Calculations on MnGaSe2Br (space group P2/m) with DFT-PBEsol (remark: not the ground state) yield a net moment of 0.95 μB/atom. With HSE06+D3(BJ), we obtain for 2H-CuGaO2 (space group P63/mmc) (+1.6% biaxial strain in the (0001) plane) a calculated band gap of 2.11 eV. As measured, unstrained CuGaO2 (delafossite) has an optical gap of 3.6 eV (direct absorption edge). Calculations on ZrNb3Si4 (space group Pm) with optB86b-vdW (remark: doubtful: it includes the strain energy of another functional's geometry) yield an energy of formation of -0.63 eV/atom. With MACE-MPA-0+D3(BJ) (machine-learned potential), we obtain for Mg3ZnSi4As8 (space group P1) an energy of formation of -0.24 eV/atom.